crystal; symmetry; system; theory; remark; result; experiment
tetragonal CaIr2Nb2; I4/mmm, tetragonal; -; HSE06; -; electronic DOS in a window of about ±0.4 eV centered on the Fermi energy 0.394 states/eV per atom; -
HfGa2; Cmmm; neutral Hf-on-Ga antisite (site 3 of 3), 36-atom cell, Hf-rich; MACE-MPA-0 (machine-learned potential); -; E_form 0.15 eV; -
hexagonal B3Ni7; P6_3mc, hexagonal; neutral Ni-site vacancy (site 1 of 3), 40-atom cell; r2SCAN; -; "average outward movement of the atoms coordinating the defect site -0.109 angstrom; maximum displacement of a host atom from its unrelaxed position 0.109 angstrom"; -
monoclinic CuGe2Hf2; C2/m, monoclinic; (001) surface, 8.6 Å film; LDA; -; electronic DOS in a window of about ±0.2 eV centered on the Fermi energy 0.836 states/eV per atom; -
La4Sc; I4/mmm; (110) surface, 7.7 Å film; HSE06; -; calculated E_gap 0.00 eV; -
bcc Cr; -; (311) surface, 3.8 Å film; MS1; doubtful; magnetic moment 0.51 μB/atom; -
hexagonal AlBaGa; P-6m2, hexagonal; (11-20) surface, 8.9 Å film; MACE-MPA-0 (machine-learned potential); -; E_surf 0.70 J m⁻²; -
cubic perovskite FeO3Sr; -; -; HSE06; -; "electronic DOS in a window of about ±0.4 eV centered on the Fermi energy 0.079 states/eV per atom; near-EF spin polarization 98.79 %; max. atomic spin moment ms 3.631 Bohr magnetons"; ordered moment = 2.7 μB (cubic perovskite, for Fe, spiral order, near-stoichiometric oxygen)
tetragonal Ge2IrLaMg; I-4m2, tetragonal; (100) surface, 6.2 Å film; HSE06; -; electronic DOS in a window of about ±0.2 eV centered on the Fermi energy 0.473 states/eV per atom; -
4Hb-Se2Ta; -; Ta-site In (site 1 of 2), 1 in 16; BEEF-vdW; doubtful: the cells may differ in a second way, such as a distortion that only some of them made, so their differences needn't come from the stated change; substitution energy E_sub 2.16 eV; -
CdSiPAs; Cc; Tl substituting for Cd, 1 in 8; r2SCAN+rVV10; -; "calculated widest band gap in the vicinity of the Fermi level 0.865 eV; calculated electronic gap between occupied and empty levels 0.000 eV"; -
tetragonal Ir8V; I4/mmm, tetragonal; -; HSE06; -; calculated E_gap 0.00 eV; -
tetragonal Pt2Rh; I4/mmm, tetragonal; -; r2SCAN; -; electronic DOS in a window of about ±0.4 eV centered on the Fermi energy 1.550 states/eV per atom; -
tetragonal CrInPt6; P4/mmm, tetragonal; -; PBEsol; -; "electronic DOS in a window of about ±0.4 eV centered on the Fermi energy 0.922 states/eV per atom; near-EF spin polarization 43.89 %; max. atomic spin moment ms 2.493 Bohr magnetons"; -
cinnabar (HgS); -; Hg-site Cr, 1 in 12; rVV10; -; substitution energy E_sub 0.03 eV; -
triclinic C4GaV8; P-1, triclinic; neutral vanadium-site vacancy (site 4 of 4), 26-atom cell, from the pure elements; PBEsol; -; E_form 4.08 eV; -
orthorhombic Ag2RaSe4Sn; I222, orthorhombic; (010) surface, 11.3 Å film; HISS; -; calculated smallest valence-to-conduction band gap at the same k-point 2.346 eV; -
orthorhombic AlIn2Ir2NiTi3; Amm2, orthorhombic; (010) surface, 19.0 Å film; r2SCAN+rVV10; -; E_surf 2.19 J m⁻²; -
orthorhombic As4B2In3P; Imm2, orthorhombic; (100) surface, 7.6 Å film; rev-vdW-DF2; -; electronic DOS in a window of about ±0.2 eV centered on the Fermi energy 0.121 states/eV per atom; -
trigonal Li2Nb2SSe3; P3m1, trigonal; (11-20) surface, 5.2 Å film; HSE06; -; calculated smallest valence-to-conduction band gap at the same k-point 0.701 eV; -
monoclinic Al2Ga3N2Sb3; Cm, monoclinic; (010) surface, 7.7 Å film; vdW-DF3-opt2; -; IP 4.94 eV; -
Al4IrNi2Rh; -; thin (11-20)-oriented layer, about 8 Å thick ({110} on the underlying cubic axes); N12; -; E_vac − EF 4.61 eV; -
tetragonal Al3Co2Ru; P4/mmm, tetragonal; -; MACE-MPA-0 (machine-learned potential); -; volume per atom 12.3 Å³ per atom; -
cubic W; Pm-3n, cubic; -; MGGAC; -; electronic DOS in a window of about ±0.4 eV centered on the Fermi energy 0.366 states/eV per atom; -
monoclinic Ag2Br4Pb; C2/m, monoclinic; (110) surface, 12.7 Å film; HSE06; -; IP 7.07 eV; -
BaSrAg2Zn2; P-3m1; (11-20) surface, 6.9 Å film; r2SCAN; -; E_surf 0.71 J m⁻²; -
Fe3In4; C2/m; -; r2SCAN; -; magnetic moment 1.07 μB/atom; -
monoclinic Ag2Co2Cu3; C2/m, monoclinic; (001) surface, 11.8 Å film; optPBE-vdW; -; calculated E_gap 0.00 eV; -
tetragonal GeMo4Si2V; I4/mcm, tetragonal; (101) surface, 6.5 Å film; r2SCAN; -; E_vac − EF 4.29 eV; -
hexagonal ClCoHO; P6_3mc, hexagonal; (11-20) surface, 6.6 Å film; r2SCAN+rVV10; -; max. atomic spin moment ms 2.590 Bohr magnetons; -
orthorhombic Ag2Au6CaSr3; F222, orthorhombic; -; r2SCAN; -; heat of formation -0.67 eV atom⁻¹; -
trigonal AlLuPd; P31m, trigonal; Pd-site Au (6-fold site), 1 in 9; PBEsol; -; substitution energy E_sub 0.39 eV; -